Mo(N(CH3)2)3 adsorbed on Si-terminated tetragonal MoSi2(112) precovered with 1.2 N(CH3)2 per nm², slab cell with a surface area of 1.65 nm² by optB88-vdW//rev-vdW-DF2 (remark: the same calculation in rev-vdW-DF2 missed its lab check on clean surfaces) => ΔEf [Mo(s), CH4(g), NH3(g), H2(g) reference] 2.66 eV, change in adsorption energy relative to the clean surface (positive = weaker binding) -0.12 eV
aluminium nitride, C_{Al}, net spin moment: 0 μB for charge -1, 1 μB for charge -2, metastable defect configuration for charge -1 by DD-r2SCAN (remark: it has rearranged away from the named sites; one charge is never the lowest (negative U); one vibration describes it poorly; from an extrapolated curve; such values missed their lab check) => Huang–Rhys factor S for relaxation in charge state -2 from the geometry of charge state -1 67
non-crystalline SiO2 with free OH at an areal density of 1.4 nm⁻², etch step (*O)3Si(OH) + HF(g) → (*O)2SiF(OH) + *OH (HF breaking the Si-O back bond, with a neighbouring group of the surface as the proton's relay), Si site with initial Si-O bond lengths of 1.62, 1.64, 1.64 and 1.66 Å, cleavage of the 1.64 Å bond, 1.45 nm² surface cell by rev-vdW-DF2//r2SCAN+rVV10 (remark: not checked against measurements; one patch of a glass that a learned potential made; one site of one small amorphous model; other bonds change too; the surface is metastable, as it has a lower form) => reaction energy ΔEr (product relative to isolated reactants) -0.85 eV
NiI2 adsorbed on Al-terminated Ni2Al3(10-11) by rev-vdW-DF2 => smallest bond length between Ni of the adsorbate and Al of the surface 2.37 Å, smallest bond length between I of the adsorbate and Al of the surface 2.73 Å, longest Ni-I bond length in the adsorbate 2.62 Å
bare GaN(10-10), C atom (bonded to 3 H and Si; one of 3 alike) of intact adsorbed SiMe3(NMe2), coverage 1.01 per nm² by r2SCAN ΔSCF on r2SCAN+rVV10 geometries (remark: not checked against measurements; at best metastable, as a reacted form is lower) => ΔEB(C 1s) relative to C bound to one Si and 3 H in gaseous (CH3)3SiN(CH3)2 -0.33 eV, initial-state C 1s binding-energy shift vs. C bound to 3 H and Si in gas-phase (dimethylamino)trimethylsilane (DMATMS) 0.90 eV, C 1s binding energy shift due to final-state screening (reference: carbon attached to 3 H and one Si in an isolated SiMe3(NMe2) molecule) -1.23 eV
germanium, Si_{Ge}-H_{i} complex, net magnetization 0 μB (q = +1), 1 μB (q = 0) by HISS (remark: one charge is never the lowest (negative U)) => mass-weighted displacement ΔQ between charge states +1 and 0 1.39 amu^½ Å, max. atomic displacement, +1/0 0.09 Å
atomic boron incorporated interstitially just below the (110)-oriented W surface, B areal density 1.8 nm⁻², energetically preferred site between 2.15 and 4.3 Å deep by rev-vdW-DF2 => vertical offset of B above the highest atoms of the clean substrate -3.23 Å, B–W NN distance 2.00 Å, AIM atomic charge q_B -1.05 e
rhombohedral yttrium oxide fluoride (R-3m), S_{F} by DFT-r2SCAN => d_min(S–O), q = +3 1.61 Å, S dopant offset from the lattice site at q = +3 0.36 Å